DFT results

crystal & space group & theory & computed difference between the minimum direct gap and the fundamental gap with the TASK functional [eV] \\
\hline
LaAcCoAlO6 & P42/mmc & TASK & 0.00 \\
GaMgBaLiSiN4 & I-4 & TASK & 0.16 \\
GaCl3 & P-31m & TASK & 0.14 \\
Zr2GeO6 & I41/a & TASK & 0.05 \\
Zn2BeWN4 & I-4 & TASK & 0.38 \\
Ag2Y2Ba3O5Te2 & Cmc2_1 & TASK & 0.00 \\
Co5Fe3V3Ta5Li3Si8 & R3m & TASK & 0.00 \\
Ta2Hf2Y3LaN10 & Pm & TASK & 0.25 \\
Sn5Ga3Co8Ta8Li3 & R3m & TASK & 0.00 \\
Sr2BaO3 & Immm & TASK & 0.02 \\
AlFe3Ta2Sb & R3m & TASK & 0.00 \\
SnSiF6 & R-3m & TASK & 0.26 \\
Be2BPN4 & Pc & TASK & 0.21 \\
AlYGeO5 & Pbam & TASK & 0.00 \\
GaCuCl4 & P-42c & TASK & 0.07 \\